DFT results

Q: What does HSE06 give for H interstitial in amorphous SnO₂ (remark: a learned potential made the glass; not checked against measurements; the RPA puts such levels lower in energy; some of its traps are shallow in r2SCAN, and may ionise in a larger cell)?
A: The sample-to-sample standard deviation of the ε(+1/-1) charge transition level, each charge state at its most stable site is 0.13 eV.